Calculated properties

amorphous InGaZnO4, O atom (bonded to 3 In and 1 Zn; 3.15 Å from the defect) at interstitial H (charge -1; as a hydroxyl; nearest metals Ga at 2.4 Å, In at 2.5 Å, In at 2.7 Å, In at 2.9 Å and In at 3.1 Å)
functional: LAK on r2SCAN geometries
remark: such values missed their lab check; a learned potential made the glass; metals trap two of the electrons, and in HSE06 such forms are almost never as stable as charge +1; includes a lasting rearrangement of the glass
¹⁷O quadrupolar coupling constant C_Q: -1.46 MHz